DFT results

| Compound | System | Theory | Result |
|---|---|---|---|
| aqueous [CeF5]²⁻ | trigonal bipyramidal, doublet | B3LYP-D4/C-PCM with no outer waters | zero-point energy 12.8 kJ/mol; harmonic wavenumber of the symmetric stretch of the bonds to Ce 382 cm-1; coordination number of Ce 5 |
| aqueous [TiF6]³⁻ | octahedral, doublet | B3LYP-D4/C-PCM with no outer waters | zero-point energy 24.1 kJ/mol; harmonic wavenumber of the symmetric stretch of the bonds to Ti 467 cm-1; coordination number of Ti 6 |
| AuCl3²⁻ (aq) | trigonal planar, singlet | B3LYP-D4/C-PCM with no outer waters | zero-point energy 4.3 kJ/mol; harmonic wavenumber of the symmetric stretch of the bonds to Au 217 cm-1; coordination number of Au 3 |
| NO3⁻ in aqueous solution | singlet; ligand, in any protonation state: nitrate | B3LYP-D4/C-PCM with no outer waters | zero-point energy 36.6 kJ/mol |
| GaCl5²⁻ (aq) | trigonal-bipyramidal coordination, total spin 0 | B3LYP-D4/C-PCM with no outer waters | zero-point energy 13.0 kJ/mol; harmonic wavenumber of the symmetric stretch of the bonds to Ga 284 cm-1; coordination number of Ga 5 |
| C7H4O3²⁻ dissolved in water | singlet; ligand, in any protonation state: salicylate | B3LYP-D4/C-PCM with no outer waters | zero-point energy 245.5 kJ/mol |
| aqueous C6H4O2²⁻ | singlet; ligand, in any protonation state: catecholate | B3LYP-D4/C-PCM with no outer waters | zero-point energy 218.0 kJ/mol |
| Cu(C6H4O2)2²⁻ (aq) | square planar, doublet, ligand bound by 4 phenolic O; ligand, in any protonation state: catecholate | B3LYP-D4/C-PCM with no outer waters | zero-point energy 452.8 kJ/mol; coordination number of Cu 4 |
| CrO3F2²⁻ (aq) | trigonal-bipyramidal coordination, total spin 0 | B3LYP-D4/C-PCM with no outer waters | zero-point energy 33.3 kJ/mol; coordination number of Cr 5 |
| aqueous-phase [SbCl6]− | octahedral coordination, spin singlet | B3LYP-D4/C-PCM with no outer waters | zero-point energy 18.0 kJ/mol; harmonic wavenumber of the symmetric stretch of the bonds to Sb 302 cm-1; coordination number of Sb 6 |
| aqueous [GeCl4] | tetrahedral, singlet | B3LYP-D4/C-PCM with no outer waters | zero-point energy 14.1 kJ/mol; harmonic wavenumber of the symmetric stretch of the bonds to Ge 374 cm-1; coordination number of Ge 4 |
| aqueous-phase [FeCl4]− | tetrahedral, sextet | B3LYP-D4/C-PCM with no outer waters | zero-point energy 11.5 kJ/mol; harmonic wavenumber of the symmetric stretch of the bonds to Fe 313 cm-1; coordination number of Fe 4 |
| aqueous [ZnCl4]²⁻ | tetrahedral, singlet | B3LYP-D4/C-PCM with no outer waters | zero-point energy 9.1 kJ/mol; harmonic wavenumber of the symmetric stretch of the bonds to Zn 255 cm-1; coordination number of Zn 4 |
| C4H4O4²⁻ dissolved in water | singlet; ligand, in any protonation state: succinate | B3LYP-D4/C-PCM with no outer waters | zero-point energy 209.6 kJ/mol |
| AgCl3²⁻ (aq) | trigonal planar, singlet | B3LYP-D4/C-PCM with no outer waters | zero-point energy 4.1 kJ/mol; harmonic wavenumber of the symmetric stretch of the bonds to Ag 191 cm-1; coordination number of Ag 3 |
| TeOF6²⁻ (aq) | heptacoordinate PBP geometry, S = 0 | B3LYP-D4/C-PCM with no outer waters | zero-point energy 38.1 kJ/mol; coordination number of Te 7 |
| GeF4²⁻ (aq) | sawhorse structure, 2S + 1 = 1 | B3LYP-D4/C-PCM with no outer waters | zero-point energy 13.6 kJ/mol; coordination number of Ge 4 |
| MoO2(C2O4)2²⁻ (aq) | distorted octahedral, singlet, ligand bound by 4 carboxyl O; ligand, in any protonation state: oxalate | B3LYP-D4/C-PCM with no outer waters | zero-point energy 155.2 kJ/mol; coordination number of Mo 6 |
| aqueous [CoF4]²⁻ | tetrahedral, quartet | B3LYP-D4/C-PCM with no outer waters | zero-point energy 13.3 kJ/mol; harmonic wavenumber of the symmetric stretch of the bonds to Co 434 cm-1; coordination number of Co 4 |
| SbF5²⁻ (aq) | distorted square-based pyramid, 2S+1 = 1 | B3LYP-D4/C-PCM with no outer waters | zero-point energy 17.8 kJ/mol; coordination number of Sb 5 |
| aqueous [Au(SO3)2]³⁻ | linear, singlet, ligand bound by 2 S; ligand, in any protonation state: sulfite | B3LYP-D4/C-PCM with no outer waters | zero-point energy 62.5 kJ/mol; coordination number of Au 2 |
| aqueous C2H3O2⁻ | singlet; ligand, in any protonation state: acetate | B3LYP-D4/C-PCM with no outer waters | zero-point energy 126.5 kJ/mol |